DFT results

Calculations on a C atom (in C2H5S; bonded to 2 H, C and S) of the adsorbed product of the step OH* + EtSH → SEt* + H2O on α-cristobalite SiO2(101) with 4.9 single silanols per nm² (coverage 0.61 per nm²) with r2SCAN+rVV10 (remark: the product may have lower forms) yield an internuclear distance of the carbon-hydrogen bond of 1.09 angstrom, a d(C–C) of 1.52 angstrom, an internuclear distance of the carbon-sulfur bond of 1.85 angstrom and a height z (z = 0 at the top heavy atom of the adsorbate-free surface) of 1.2 angstrom.